| formula | symmetry | method | result |
|---|---|---|---|
| CaPd8Sr3 | R3m, No. 160 | r2SCAN | Sr 4d partial density of states at the Fermi level per eV per Sr atom 0.21; Ca 3d partial density of states at the Fermi level per eV per Ca atom 0.12; Pd 4d partial density of states at the Fermi level per eV per Pd atom 0.28 |
| Ga4LaNi6 | P-6m2, No. 187 | r2SCAN | La 5d partial density of states at the Fermi level per eV per La atom 0.64; La 4f partial density of states at the Fermi level per eV per La atom 0.065; Ni 3d partial density of states at the Fermi level per eV per Ni atom 0.66; Ga 4s partial density of states at the Fermi level per eV per Ga atom 0.059; Ga 4p partial density of states at the Fermi level per eV per Ga atom 0.38 |
| InLaMg2 | P4/mmm, No. 123 | r2SCAN | La 5d partial density of states at the Fermi level per eV per La atom 1.16; La 4f partial density of states at the Fermi level per eV per La atom 0.068; In 5s partial density of states at the Fermi level per eV per In atom 0.008; In 5p partial density of states at the Fermi level per eV per In atom 0.60 |
| AlIrRuV | F-43m, No. 216 | r2SCAN | V 3d partial density of states at the Fermi level per eV per V atom 1.88; Ru 4d partial density of states at the Fermi level per eV per Ru atom 0.28; Ir 5d partial density of states at the Fermi level per eV per Ir atom 0.31; Al 3p partial density of states at the Fermi level per eV per Al atom 0.017 |